ZrTiAl (No. 194); r2SCAN meta-GGA; formation energy per atom: -0.4 eV/atom
Mn₂O₇ (No. 35), NSP calculation; DFT (PBE); formation energy per atom: -1.1 eV/atom
KZn₂P₂ (No. 139); r2SCAN meta-GGA; formation energy per atom: -0.4 eV/atom
Mg₇Ni₂O₁₀ (No. 123); r2SCAN meta-GGA; formation energy per atom: -2.4 eV/atom
MgZn₂BeTe₄ (No. 121); r²SCAN+rVV10; formation energy per atom: -0.6 eV/atom
Mn₃Fe₄Co (No. 166); r2SCAN meta-GGA; formation energy per atom: 0.1 eV/atom
FeIrCl₆ (No. 163); r²SCAN+U+rVV10; formation energy per atom: -0.9 eV/atom
Mg₂RhSe₄ (No. 74); r2SCAN meta-GGA; formation energy per atom: -0.9 eV/atom